Simulation summary

Compound	Space group	Case	Theory	Remark	Result
AuAl2	Fm-3m	La on Al's site	optB86b-vdW on r2SCAN geometries	not checked against measurements	solution energy (against bulk La and bulk Al) 1.70 eV
monoclinic hafnium oxide	-	Tc incorporated on the Hf sublattice, charge 0, spin 3/2, about C1 symmetry, nucleus: Hf with 7 O at 2.04 to 2.22 Å, 3.17 Å from the atom with the most spin	DD-PBE0 on HSE06 geometries	hardly checked against measurements for such a metal; the isotropic part lacks core polarization	isotropic ¹⁷⁷Hf hyperfine coupling a 10.2 MHz; axial ¹⁷⁷Hf hyperfine coupling b (A∥ = a + 2b) 0.48 MHz
aqueous Ge–Ge hydrolysis of the germanium model cluster GeH₂(GeH₃)–GeH₃	-	direct path (no adduct), 1 extra explicit water, pure water	r2SCAN-D4/SMD//B3LYP-D4	this method missed its lab check	Gibbs energy of the reactant complex relative to the separated reactants (25 °C) 19.2 kJ/mol; Gibbs energy of the transition state relative to the separated reactants (Ge-O forms, Ge-Ge breaks and H transfer, 25 °C) 183.2 kJ/mol; Gibbs energy of the product complex relative to the separated reactants (25 °C) 39.4 kJ/mol
InCp + CH₃OH → In(CH₃O) + CpH (gas phase)	-	-	PW6B95-D3(BJ)//ωB97X-D3(BJ)	the same calculation in ωB97M-V missed its lab check on activation energies; the saddle lies below the separated products	activation enthalpy at 298 K (from separated reactants, singlet path) 66.3 kJ/mol
F ligand loss on Al/Ru-terminated RuAl(110) (Al(CH₃CH(CH₂)CH₃)F₂* → Al(CH₃CH(CH₂)CH₃)F* + F*)	-	-	r2SCAN+rVV10//rev-vdW-DF2	this method puts whole depositions too far uphill; the slab's lower magnetic state isn't used	reaction energy (each species adsorbed separately) 0.55 eV
CHCHCCH(O)CH₂CHCC adsorbed on the Rh(100) surface	-	-	optB88-vdW//rev-vdW-DF2	the same calculation in rev-vdW-DF2 missed its lab check	formation energy (against CH4(g), H2O(g) and H2(g)) 7.82 eV
thermal atomic layer deposition of iridium on the Ir(100) surface from CpIr(η4-C4H6) followed by N₂H₄	-	doses: 10 Pa for 2 s then 100 Pa for 10 s, with 5 s purges	a mean-field microkinetic model on optB88-vdW//rev-vdW-DF2 (worse than guessing on published processes)	this model missed its lab check; the model has no sink for the precursor's carbon, so any that stays limits growth; self-limited growth	net Ir growth per cycle (400 °C) 1.7 atoms/nm²
monoclinic (P21/c) ZrO2 with Ca on 3.12% of the cation sites and W on 3.12% of the cation sites	-	stress-free, one quasi-random Zr30CaWO64 cell	DFT (PBEsol)	not checked against measurements	shortest edge of the pseudocubic cell 5.131 Å; middle edge of the pseudocubic cell 5.213 Å; longest edge of the pseudocubic cell 5.291 Å
gaseous V(CH3NCH2)(N(CH3)2)3	-	-	r2SCAN-D4//ωB97X-D3(BJ)	a ground state's spin is unsure	energy of the singlet relative to the triplet -42.0 kJ/mol
HZO	Pc, monoclinic	complex formed by Sr incorporated on the Hf sublattice and F incorporated on the O sublattice, polar orthorhombic phase, Hf and Zr in alternate (001) planes, charge -1, on the O site with 2 Hf at 2.04 to 2.13 Å and 1 Zr at 2.17 Å, atom: F with 1 Hf at 2.15 Å, 1 Zr at 2.15 Å, 1 Sr at 2.26 Å and 5 O at 2.35 to 2.77 Å, part of the defect	r2SCAN ΔSCF	such values missed their lab check, which had only other elements	core-level F 1s binding-energy shift (relative to F on O's site at charge +1) -0.47 eV; initial-state part of the F 1s shift (relative to F on O's site at charge +1) -0.61 eV; final-state (screening) part of the F 1s shift (relative to F on O's site at charge +1) 0.14 eV
a bilayer of BiTeBr (Br-Bi-Te from the bottom) on BiTeBr (Te-Bi-Br from the bottom) in AbC AcB stacking	-	sites lettered from the bottom, anions in capitals	optB86b-vdW	not checked against measurements	electrostatic potential step (vacuum above minus below) -8.7 mV; interlayer shear mode of rigid layers 12.0 cm-1; interlayer breathing mode of rigid layers 21.5 cm-1; mean electrostatic potential at the upper layer's atoms minus the lower's -10.2 mV
mono-F-terminated diamond(111) (one F per top C)	-	etch step (*C)3CF + F(g) → (*C)2CF2 + *C• (F• breaking the C-C back bond), 0.88 nm² surface cell	HSE06-D3(BJ)//r2SCAN+rVV10 with a CCSD(T) cluster correction	this method missed its lab check on barriers; its electronic state is in doubt; semilocal DFT tends to lower or remove radicals' barriers	reverse barrier 1.37 eV
ditungsten carbide	P-31m, trigonal	vacancy-mediated migration of Sn, W-site species + V_W pair, chemical-potential range cut off by elemental precipitation or spontaneous vacancies, stability against other compounds not imposed	DFT (r2SCAN)	this method missed its lab check; diffusion in real samples may be far faster	activation energy of diffusion with equilibrium vacancies (W-rich) 3.71 eV; activation energy of diffusion with equilibrium vacancies (C-rich) 3.66 eV
Si on Hf's site near the interface of Hf0.5Zr0.5O2/SiO2 on Si(001)	-	0.8 Å into the amorphous SiO2 from interface 2, the first interface of SiO2 with Hf0.5Zr0.5O2, at a site bonded to 5 O, Fermi level at the VBM of Si, against Si and hcp Hf	DFT (r2SCAN)	one site in one model; not checked against measurements	formation energy (charge -1) 4.63 eV; formation energy (charge -2) 5.33 eV
a bilayer of H-MoSTe (Te-Mo-S from the bottom) on MoSe2 midway between AbA BcB and AbA CaC stacking	-	sites lettered from the bottom, anions in capitals, strained to a common lattice	HSE06-D3(BJ) on r2SCAN+rVV10 geometries	not checked against measurements; sensitive to the layer spacing, which this method didn't relax	energy relative to AbA BcB stacking 21.63 meV per unit cell
bare rutile-phase SnO₂ (110) substrate	-	C atom (in C5H7O2; bonded to H and 2 C) of reacted acetylacetone (enol) (split into C5H7O2 (on Sn) and H (on O)), adsorbed at a surface density of 0.78 × 10¹⁴ per cm²	PBEsol ΔSCF on r2SCAN+rVV10 geometries	not checked against measurements; other products may be lower	core-level C 1s binding-energy shift (relative to C bonded to H and 2 C in gaseous Hacac) -0.12 eV
V_O + H near the interface of a-ZrO₂ on a-Al₂O₃	-	z = 0.9 Å into amorphous Al₂O₃, with z = 0 at interface 1	DFT (r2SCAN)	one site in one model; includes a wider rearrangement of the stack; not checked against measurements	binding energy (positive if bound) relative to a free H atom (charge 0 before and after) 2.75 eV; binding energy (positive if bound) relative to a free H atom (Fermi level at the CBM of amorphous ZrO2) 2.75 eV
adsorbate-free wurtzite-type ZnO(10-10)	-	F atom (bonded to Zn of the surface) of reacted NF3 (split into FN (on O) and 2 × F (on Zn)), adsorbed at a surface density of 0.75 × 10¹⁴ per cm²	r2SCAN ΔSCF on r2SCAN+rVV10 geometries	not checked against measurements; other products may be lower; less sure, as electrons probably drifted into a level that the hole pulls down	core-level F 1s binding-energy shift (relative to F bonded to N in gaseous NF3) -6.72 eV; final-state (screening) part of the F 1s shift (relative to F bonded to N in gaseous NF3) -2.37 eV
the aqueous reaction SiF3(PH2) + H2O → SiF3(OH) + PH3	-	undissociated molecules at 1 mol/L in pure water, no explicit solvent	ωB97M-V/SMD//B3LYP-D4	checked against only a few measurements	Gibbs energy of reaction at 25 °C -90.5 kJ/mol; electronic energy of reaction -75.4 kJ/mol
Cr₂O₃ (bulk)	R-3c	etch reaction 1/2 Cr2O3(s) + 3 HCOOH(g) → Cr(HCOO)3(g) + 1.5 H2O(g)	RPBE//r2SCAN+rVV10	only r2SCAN+rVV10 has a lab check's verdict; the last uptake includes an O atom's return to its site	overall reaction energy per atom removed 0.24 eV
wurtzite gallium nitride	P6₃mc, hexagonal	complex formed by a Ga self-interstitial and B incorporated on the Ga sublattice, charge +1, Cs symmetry, atom: the defect's B, with 1 N and 4 Ga as neighbours	DFT (r2SCAN)	-	single-atom (Einstein) wavenumber (stiffest axis, with all other atoms held) 1449 cm-1; single-atom (Einstein) wavenumber (middle axis, with all other atoms held) 337 cm-1; single-atom (Einstein) wavenumber (softest axis, with all other atoms held) 326 cm-1
transition state of the gas-phase protolysis Rh(EtCp)(chd) + N2H4 → Rh(NH2NH)(chd) + EtCpH	-	singlet path; EtCpH: 1-ethylcyclopentadiene, chd: 1,3-cyclohexadiene	ωB97X-D3(BJ)	-	Rh-C distance (breaking bond) 2.37 Å; Rh-C Mayer bond order (breaking bond) 0.58; H-N distance (breaking bond) 1.61 Å; H-N Mayer bond order (breaking bond) 0.20; Rh-N distance (forming bond) 2.04 Å; Rh-N Mayer bond order (forming bond) 0.68
amorphous In-Ga mixed oxide with a molar In-to-Ga ratio of 2:1	-	In atom (bonded to 6 O; 1.81 Å from the defect) at an O vacancy (charge +2; the missing O was bonded to 2 In and 2 Ga; nearest metals In at 1.8 Å, Ga at 2.1 Å, In at 2.2 Å, Ga at 2.6 Å and Ga at 3.4 Å)	HSE06 on r2SCAN geometries	such values missed their lab check, which had only other elements; a learned potential made the glass; includes a lasting rearrangement of the glass	quadrupole coupling C_Q of ¹¹⁵In 165 MHz
the reaction Ru(dmpd)2* → Ru(CH3C(CH)CHC(CH2)CH3)(dmpd)* + H* on Ru(10-15) precovered with 11.8 H per nm²	-	1.69 nm² cell, dmpd: 2,4-dimethylpentadienyl	optB88-vdW//rev-vdW-DF2	the same calculation in rev-vdW-DF2 missed its lab check on clean surfaces' barriers	energy of the transition state relative to the gas-phase reactant -2.01 eV
dangling bond of O3≡Si• type near the Si(001)/SiO₂ interface	-	3.1 Å into the amorphous SiO2 from interface 1, total charge 0, reaction: Si-H → bare Si + H on a nearby anion	HISS + transition-state theory with a kT/h prefactor	one path at one site in one model; the same calculation in HSE06 missed its lab check	log10 of the zero-point-corrected forward rate per second (at 125 °C) -35.0; log10 of the zero-point-corrected forward rate per second (at 400 °C) -15.2; log10 of the zero-point-corrected reverse rate per second (at 125 °C) -0.4; log10 of the zero-point-corrected reverse rate per second (at 400 °C) 5.2
zirconium diboride	P6/mmm, hexagonal	interstitial O atom, O absorbed from O₂ gas into its preferred site, coordinated to 2 B	DFT (r2SCAN)	not checked against measurements	solution energy (without zero-point energy) 1.28 eV; solution energy (with zero-point energy) 1.36 eV
lithium interstitial in amorphous TaC	-	relaxation started from the biggest holes in the network, averaged over sites	RPBE on r2SCAN geometries	the same calculation in r2SCAN missed its lab check; a learned potential made the glass; the glass settled further at some sites; an estimate, as the glass settled further at some sites; single hops understate the barrier to diffusion	solution energy at the easiest hop's saddle (against bulk Li) 0.73 eV
amorphous SiO2 with 4.1 OH per nm²	-	band of the scissor of CH2 bonded to two C (mixed with the antisymmetric deformation of CH3 bonded to C; one mode per cell) at the reacting site before the step O-H* + O-Si(nPr)Cl2* → (O)2Si(nPr)Cl* + HCl (earlier: Si(nPr)Cl3 binds at O-H and loses Cl as HCl), 1.5 nm² cell	DFT (PBEsol)	such values missed their lab check in r2SCAN+rVV10; one small patch, and a learned potential made the glass	harmonic wavenumber 1411 cm-1
amorphous Ga-Zn oxide (Ga:Zn = 1:1)	-	O atom (bonded to 2 Ga and 1 Zn; 2.80 Å from the defect) at interstitial H (charge -1; as H on metal; nearest metals Zn at 1.6 Å, Zn at 1.6 Å, Ga at 2.7 Å, Ga at 3.0 Å and Ga at 3.4 Å)	LAK on r2SCAN geometries	such values missed their lab check; a learned potential made the glass; usually not the lowest form at this charge; includes a lasting rearrangement of the glass	quadrupole coupling C_Q of ¹⁷O 5.76 MHz
adsorbed CH₃C(CH₂)NCCHN on Co/Si-terminated CoSi₂(110)	-	-	rev-vdW-DF2	-	shortest bond from adsorbate C to surface Si 1.98 Å; shortest bond from adsorbate C to surface Co 2.02 Å; shortest bond from adsorbate H to surface Co 1.77 Å; shortest bond from adsorbate N to surface Si 1.82 Å; C-H bond length within the adsorbate 1.16 Å; longest C-C bond length within the adsorbate 1.49 Å
supported Co_4 cluster on NH₂- and NH-covered β-Si₃N₄(10-10) (4.5 and 4.5 per nm², respectively)	-	putative global minimum, unreacted with the surface	DFT (PBEsol)	the same calculation in r2SCAN+rVV10 missed its lab check; an atom lies within the surface	energy per atom relative to the bulk metal 2.47 eV; binding energy per atom against free atoms (positive if bound) 3.35 eV; energy to split into adsorbed clusters of 2 and 2 atoms 3.07 eV
In₃AlAs₄	P-43m, cubic	Au incorporated on the Al sublattice, atomically ordered alloy	hybrid DFT (HSE06)	spin-orbit coupling matters here, and is left out; less sure for a partly filled d or f shell; a lower state may be missing	transition level above valence band (+1/0) 0.16 eV; transition level below conduction band (+1/0) 0.88 eV; transition level above valence band (0/-1) 0.47 eV; transition level below conduction band (0/-1) 0.57 eV